DFT results

SevenNet-l3i5+D3(BJ) (machine-learned potential) gives NaMg$_2$Ta$_3$O$_{10}$ (P4/mmm) a volume of 14 Å³/atom.
WC predicts that Sc$_2$InAlN$_4$ (Cmmm) has a volume of 11 Å³/atom.
PBE+D3(BJ) gives CdIn2Se4 (P-42m) a volume of 29 Å³/atom.
GGA-PBEsol predicts that RuTl$_3$ (P4$_2$/mnm) has a volume of 24 Å³/atom.